Calculated properties

When the L12 Pt3Sn(1 1 1) surface (terminated by Pt3Sn over Pt3Sn) is calculated with r2SCAN, the tensile surface stress averaged over directions is 4.6 N/m.
We ran r2SCAN on the (001) surface of TaW (space group Imma) (ending in Ta over W) and found that its work function is 4.92 eV.
We ran HSE06 on the V_N–Si_Al complex in aluminum nitride and found that its binding energy (positive if they attract) (Fermi level at mid-gap) is -0.92 eV and its binding energy (positive if they attract) (between neutral defects) is 2.05 eV.
We ran r²SCAN with HSE06 band edges on the Ti_Ta defect in trirutile magnesium tantalate (remark: further charges may be stable) and found that its transition level above valence band (0/-1) is 0.61 eV, its transition level below conduction band (0/-1) is 3.79 eV, its transition level above valence band (-1/-2) is 3.98 eV and its transition level below conduction band (-1/-2) is 0.42 eV.